| Formula | Space group | System | Functional | Remark | Result |
|---|---|---|---|---|---|
| BiLuO3 | C2/c | Pb on the Bi site (PbBi), in the growth environment that most promotes this defect | r2SCAN with HSE06 band edges | further charges may be stable | formation energy for E_F in the middle of the band gap 0.28 eV |
| NH4MgPO4·6H2O | Pmn21 | Tm on Mg's site, in equilibrium with the phases into which the crystal would decompose | r2SCAN+rVV10 with HSE06 band edges | - | formation energy at the VBM for charge state +1 -1.76 eV; formation energy at the VBM for charge state -1 8.11 eV |